DFT results

| formula | symmetry | case | theory | remark | result |
|---|---|---|---|---|---|
| M-YNbO₄ | - | Mo_Y center, site fraction 1/4 | hybrid DFT (HSE06) | doubtful: it includes the strain energy of another functional's geometry | ΔE_sub 7.1 eV |
| TiIr₄Al₅ | P4/mmm, tetragonal | (110) slab, d_slab = 8.3 Å | mBEEF | - | workfunction 5.0 eV |
| Sc₂CuSe | P2₁/m, monoclinic | N_Se center, site fraction 1/8 | hybrid DFT (HSE06) | - | ΔE_sub 0.5 eV |
| V₈Pt | - | (101) slab, slab thickness ca. 11 Å, Miller indices {310} referred to the underlying cubic lattice | DFT (r2SCAN) | - | workfunction 3.8 eV |
| GaAl₃P₃Sb | P3m1, trigonal | In_Ga center, site fraction 1/4 | hybrid DFT (HSE06) | - | calculated widest gap in the density of states around E_F 0.686 eV; calculated energy of the lowest unoccupied state relative to the highest occupied state 0.686 eV |
| WSSe | Pnma | - | rVV10 | - | E_f -0.7 eV per atom |
| CaLa₂As₂ | P4/mbm, tetragonal | - | r2SCAN-L | doubtful: it includes the strain energy of another functional's geometry | E_f -1.4 eV per atom |
| Fe2ZnAl | P4/mmm | neutral Zn vacancy, 32-atom cell | DFT (PBEsol) | doubtful | net μ_spin per cell 32.85 Bohr magnetons |
| MoSiC₂ | R3m, rhombohedral | (11-20) slab, d_slab = 9.3 Å | DFT (r2SCAN) | - | workfunction 4.5 eV |
| Ti2Ru3IrAl2 | P4/mmm | Co substituting for Ru (next to 4 Al and 4 Ti), 1 in 12 | r2SCAN+rVV10 | - | density of electronic states g(E) within roughly 0.4 eV on either side of the Fermi level 0.264 states/eV per atom |
| In3AsS3 | P1 | Sn substituting for As, 1 in 4 | hybrid DFT (HSE06) | doubtful: a missing or small moment may come from starting with too little spin, or none | calculated widest gap in the density of states around E_F 0.582 eV; calculated energy of the lowest unoccupied state relative to the highest occupied state 0.000 eV; net μ_spin per cell 0.000 Bohr magnetons; maximum atom-resolved spin moment 0.000 Bohr magnetons |
| Ga₄AlP₃As₂ | R3m, rhombohedral | Cd_Ga center (site 1 of 4), site fraction 1/16 | DFT (r2SCAN) | - | ΔE_sub 1.5 eV |